Computed values

Crystal & Symmetry & Functional & net spin moment [Bohr magnetons per atom] \\
\hline
Pd2AcB & #180 & r2SCAN & 0.00 \\